Simulation summary

Formula & Symmetry & System & Theory & WF [eV] \\
\hline
Al$_{2}$CuRh$_{3}$ & P$\bar{3}$m1, trigonal & (11$\bar{2}$0) face & r2SCAN & 4.81 \\
Hg$_{6}$Th & R$\bar{3}$, rhombohedral & (21$\bar{3}$1) face & r2SCAN & 3.96 \\
Rb$_{4}$Cs$_{2}$O & I4/mmm, tetragonal & (105) face & r2SCAN & 1.93 \\
V$_{2}$TiC$_{2}$ & Immm, orthorhombic & (011) face & r2SCAN & 3.44 \\
AlBa$_{2}$Ge$_{2}$ & Ibam, orthorhombic & (120) face & r2SCAN & 2.27 \\
Y$_{2}$BC$_{2}$ & I4/mmm, tetragonal & (105) face & PBEsol & 2.88 \\
Al$_{2}$Cu$_{3}$Pd$_{4}$ & I4/mmm, tetragonal & (110) face & r2SCAN & 4.82 \\
Pd$_{3}$NdSe$_{4}$ & Pm$\bar{3}$n, cubic & (111) face & r2SCAN & 4.63 \\